Simulation summary

optB86b-vdW on r²SCAN geometries gives Ti migration by the vacancy mechanism in Ni2Al3 [P-3m1] (on Ni's site, paired with a vacancy of Ni, rich limits set by the pure elements or spontaneous vacancies, ignoring other compounds) (remark: the same calculation in r2SCAN missed its lab check; an upper bound; diffusion in real samples may be far faster) an activation energy of diffusion with equilibrium vacancies, Ni-rich of 2.99 eV and an activation energy of diffusion with equilibrium vacancies, Al-rich of 1.44 eV.
HISS predicts that self-trapped holes (a peroxide at charge +2) in amorphous InGaZnO4 (cooled at 270 K/ps) (on atoms up to a few Å from an O site at the VB top, whose original bonds measured 1.94, 1.99 and 2.00 Å to Zn and 2.22 Å to In) (remark: a learned potential made the glass; not checked against measurements, and a related check on crystals missed; a single hole may be bound too weakly; one site in one model; includes a lasting rearrangement of the glass) has a charge-state transition level (2+/+) under the CBM of 1.35 eV, a charge-state transition level (+/0) under the CBM of 1.91 eV, a charge-state transition level (2+/+) referenced to the VBM of 2.16 eV and a charge-state transition level (+/0) referenced to the VBM of 1.60 eV.
RPBE+D4 predicts that Ti diffusion along the coincidence interface of Cu(111) with two sheets of graphene (graphene strained by -1.5% and -1.5% to fit a 12:13 surface-cell match at 16.1° rotation) (remark: the same calculation in r2SCAN missed its lab check; an idealized interface; its electronic state is unsure; its dispersion energy is unsure) has a migration energy of the Ti interstitial or interstitialcy along [1̄01] of 0.30 eV and a migration energy of the Ti interstitial or interstitialcy along [12̄1] of 0.30 eV.
rev-vdW-DF2 predicts that an ordered monolayer of C6H6O (R-OH → RO* + H*, R = phenyl, H* on a surface anion) on uncoated MgO(100) substrate (areal density 3.25 nm⁻², 2-molecule supercell) (remark: this kind of calculation missed its lab check; protons moved, so the layer isn't quite the equation's product) has a monolayer thickness (top atom of the uncoated surface to top atom of the molecules, excluding H) of 4.4 Å.
RPBE//rev-vdW-DF2 gives Ni(cyclo[C(CHCH3)CHCHCHCH]) adsorbed on Ni-terminated δ-Ni2Si(100) (axes b < a < c) precovered with 15.3 Si per nm² (in-plane cell area 1.05 nm²) (remark: the same calculation in rev-vdW-DF2 missed its lab check on clean surfaces; it binds differently on the clean surface) a change in E_ads with respect to the pristine surface (positive = less strongly bound) of 0.46 eV.
HISS gives Si on C's site near the interface of SiO2 on 4H-SiC(1-100) (1.0 Å into the 4H-SiC from interface 2, at a site bonded to 4 Si, Fermi level at the VBM of 4H-SiC, against Si and graphite) (remark: one site in one model; its rebonding leaves an atom further out short of a bond; not checked against measurements) a formation energy (q = +2) of 3.22 eV.
DFT-r2SCAN gives a Ga atom (neighbours O at 1.82, 1.84 and 1.90 Å; H at 1.57 Å; nearest metal In at 3.04 Å; 1.57 Å from the defect) at an O vacancy holding one H (charge +1; as H on metal; the missing O was bonded to 2 In and 2 Ga; nearest metals In at 1.9 Å, Ga at 2.0 Å, In at 2.1 Å, Ga at 2.9 Å and Ga at 3.6 Å) in amorphous indium-gallium oxide (2:1 In:Ga) (remark: such values missed their lab check; a learned potential made the glass; includes a lasting rearrangement of the glass) a ⁷¹Ga QCC (C_Q) of 18.8 MHz and an electric-field-gradient (EFG) asymmetry η of 0.29.
r²SCAN+rVV10 predicts that Zn-Ti co-doped h-BN-like AlN (8.33% Zn, 8.33% Ti of cation sites), constrained to be planar (lattice-matched in plane to wurtzite (0001), biaxially strained by -3%, one SQS supercell (Al₄₀Zn₄Ti₄N₄₈)) has a mean Bader net atomic charge on aluminum of 2.52 e, a mean Bader net atomic charge on zinc of 1.09 e, a mean Bader net atomic charge on titanium of 2.04 e and a mean Bader net atomic charge on nitrogen of -2.36 e.
transition-state theory on HSE06-D3(BJ)//r²SCAN+rVV10 predicts that the etch step (*Si)(*SiH)2SiI + I2(g) → (*Si)(*SiH)SiI2 + *SiHI (I2 breaking the Si-Si chain bond) on slab of Si(110) whose top-layer atoms are each capped with one H (simulation cell of 1.25 nm²) (remark: r2SCAN+rVV10 missed its lab check on barriers; a lower path may exist) has a log10(r/s⁻¹) for barrier crossing per vacant site from the gas at 1 Torr and 25 °C of -28.9, a log10(r/s⁻¹) for barrier crossing per vacant site from the gas at 1 Torr and 250 °C of -16.0, a log10(r/s⁻¹) for barrier crossing per vacant site from the gas at 1 Torr and 600 °C of -9.0, a log10 of the rate constant in s⁻¹ for reaction from the adsorbed state at 25 °C of -26.7, a log10 of the rate constant in s⁻¹ for reaction from the adsorbed state at 250 °C of -10.2 and a log10 of the rate constant in s⁻¹ for reaction from the adsorbed state at 600 °C of -1.4.
HSE06 on r²SCAN geometries gives a lattice O atom given an initial recoil energy in HfO₂ (monoclinic baddeleyite, a < b < c, β = 99°, PKA site CN = 3 (Hf), N = 192 atoms, T = 0 K, recoil angle ≈ 3° to [010] and 40° to a bonded neighbor's direction, O atom 2.5 Å ahead at impact parameter 1.2 Å, E_PKA = 22.6 eV, one MD run) (remark: not checked against measurements) a max. PE over trajectory frames (perfect lattice taken as zero) of 15.42 eV.
ωB97X-D3(BJ) gives the gas-phase protolysis Ti(N(CH3)2)3Cp + N2H4 → Ti(N(CH3)2)3(NH2NH) + CpH a reacting Ti-C bond length in reactant 1 of 2.39 Å, a MBO(Ti–C) for the reacting bond in the first reactant of 1.74, a Hirshfeld partial charge on the Ti atom of the first reactant of 0.44 e, a reacting H-N bond distance in reactant 2 of 1.02 Å and a BO_Mayer(H–N) of the reacting bond in reactant 2 of 0.99.
LAK on r²SCAN geometries gives a Ga atom (neighbours O at 1.84, 1.85 and 1.91 Å; H at 1.64 Å; nearest metal Zn at 2.71 Å; 1.64 Å from the defect) at an O vacancy holding one H (charge +1; as H on metal; the missing O was bonded to 2 In and 1 Ga; nearest metals Ga at 1.9 Å, In at 2.3 Å, In at 2.3 Å, Zn at 3.0 Å and In at 3.7 Å) in amorphous 1:2:1 indium-gallium-zinc oxide (remark: such values missed their lab check; a learned potential made the glass) a ⁷¹Ga QCC (C_Q) of 15.8 MHz and an electric-field-gradient (EFG) asymmetry η of 0.54.